Calculated properties

Q: What does r²SCAN+rVV10 give for orthorhombic Y3GaS6 [Cmc21, No. 36]?
A: The density is 3.88 g/cm³, the energy above competing phases is -10 meV/atom and the cohesive energy is 5.48 eV/atom.

Task: estimate the r²SCAN result for monoclinic Gd2Cu2As3O [P21/m, No. 11].
Answer: density 7.93 g/cm³, energy above competing phases 1 meV/atom, cohesive energy 4.80 eV/atom and states at Fermi level 0.29 per eV per atom

Q: What does r²SCAN give for monoclinic LuMoO4 [C2/c, No. 15]?
A: The density is 7.91 g/cm³, the energy above competing phases is 12 meV/atom and the cohesive energy is 6.44 eV/atom.

Task: estimate the r²SCAN result for tetragonal CrThN2 [P4/nmm, No. 129].
Answer: density 9.71 g/cm³, energy above competing phases 316 meV/atom, cohesive energy 5.86 eV/atom and states at Fermi level 0.21 per eV per atom

Task: estimate the r²SCAN+rVV10 result for monoclinic Ba2GeTe2S2 [P21/m, No. 11].
Answer: density 4.97 g/cm³, energy above competing phases -23 meV/atom and cohesive energy 4.34 eV/atom

Q: What does r²SCAN give for NbNiB2 [Pnma]?
A: The density is 7.52 g/cm³, the energy above competing phases is -34 meV/atom, the cohesive energy is 6.54 eV/atom and the states at Fermi level is 0.23 per eV per atom.

Task: estimate the r²SCAN result for tetragonal Mg2Zr [I4/mmm, No. 139].
Answer: density 3.49 g/cm³, energy above competing phases 10 meV/atom and states at Fermi level 0.35 per eV per atom

Q: What does r²SCAN+rVV10 give for monoclinic Ge2AsTe4 [C2/m, No. 12]?
A: The density is 6.19 g/cm³, the energy above competing phases is 80 meV/atom, the cohesive energy is 2.97 eV/atom and the states at Fermi level is 0.32 per eV per atom.